Calculations on Ba₃Fe₂RhO₉ in P3̄m1, #164 with r²SCAN+U yield a theoretical derivative of the smallest direct gap with respect to ln V of -0.27 eV, a fractional change in magnetic moment per fractional change in volume of 0.06 and a bulk modulus of 140 GPa.